Calculated properties

crystal; symmetry; case; theory; quadrupole coupling eQVzz/h of ⁴³Ca [MHz]; field-gradient asymmetry η; net spin on the atom (in its Voronoi cell) [electrons]; net s spin on the atom (in its PAW sphere) [electrons]; net p spin on the atom (in its PAW sphere) [electrons]; net d spin on the atom (in its PAW sphere) [electrons]
wurtzite aluminium nitride; P63mc, #186; H in an interstitial position neighboring Ca replacing Al, charge +1, spin 1/2, about C1 symmetry, nucleus: Ca with 5 N at 2.17 to 2.86 Å, part of the defect, 2.24 Å from the atom with the most spin; HSE06; -3.76; 0.29; 0.049; 0.009; 0.011; 0.033